{"formula": "dinickel boride", "sg": "I4/mcm, #140", "case": "+1% uniaxial strain along [001], other dimensions held", "xc": "mBEEF", "electronic density of states near the Fermi level (within about 0.2 eV) [states/eV per atom]": 0.563}
{"formula": "La3Ru2Si3", "sg": "C2/m, #12", "xc": "PBEsol", "electronic density of states near the Fermi level (within about 0.2 eV) [states/eV per atom]": 0.515, "Voigt–Reuss–Hill shear modulus [GPa]": 36.23, "VRH Young's modulus [GPa]": 92.78, "ν (Hill average)": 0.280, "polycrystalline longitudinal elastic wave velocity vl [km s⁻¹]": 4.236, "transverse wave speed cT in a polycrystalline solid [km s⁻¹]": 2.340}
{"formula": "MoVSSe3", "sg": "P3m1", "xc": "r2SCAN+rVV10", "electronic density of states near the Fermi level (within about 0.2 eV) [states/eV per atom]": 0.550}
{"formula": "WIrCu", "sg": "I4mm, #107", "xc": "PBEsol", "electronic density of states near the Fermi level (within about 0.2 eV) [states/eV per atom]": 0.661, "mean Fermi speed [10⁵ m/s]": 2.856}
{"formula": "CrAu5", "sg": "Cmmm", "case": "-3.6% uniaxial strain along [010]", "xc": "TM", "electronic density of states near the Fermi level (within about 0.2 eV) [states/eV per atom]": 0.399, "spin polarisation in the vicinity of the Fermi level [%]": 1.65, "largest local spin magnetic moment μ_spin [μB]": 3.685}
{"formula": "TaNbInC", "sg": "P-3m1, #164", "xc": "HSE06", "electronic density of states near the Fermi level (within about 0.2 eV) [states/eV per atom]": 0.336, "Voigt–Reuss–Hill shear modulus [GPa]": 116.0, "VRH Young's modulus [GPa]": 287.6, "C11 [GPa]": 333.1, "C12 [GPa]": 84.63, "C13 [GPa]": 128.8}
{"formula": "vanadium(III) fluoride", "case": "nanosheet", "xc": "PBEsol", "electronic density of states near the Fermi level (within about 0.2 eV) [states/eV per atom]": 0.870, "spin polarisation in the vicinity of the Fermi level [%]": 100, "largest local spin magnetic moment μ_spin [μB]": 1.541}
{"formula": "In2CoSn", "sg": "P6_3/mmc, #194", "xc": "r2SCAN", "electronic density of states near the Fermi level (within about 0.2 eV) [states/eV per atom]": 0.446, "spin polarisation in the vicinity of the Fermi level [%]": 4.43, "largest local spin magnetic moment μ_spin [μB]": 1.327}